Simulation summary

Task: estimate the RPBE on rescaled rev-vdW-DF2 geometries result for Ge substituting for one Mo atom at a depth of 2.4 Å in Si-terminated hexagonal MoSi₂(101̄1) (remark: the same calculation in rev-vdW-DF2 missed its lab check on pure metals; metastable, as a structure with a displaced host atom lies over 1 eV lower).
Answer: formation energy of substitutional Ge on the Mo site (referenced to the elemental solids) 3.72 eV and segregation energy relative to the equivalent site 4.6 Å below the surface (negative if this site is favored) -0.84 eV